MgZnSc4N4F4 (F-43m) by HSEsol (remark: doubtful: it includes the strain energy of another functional's geometry) => excess enthalpy over a mechanical mixture of F-43m MgSc2N2F2 and F-43m ZnSc2N2F2 -61.01 meV/atom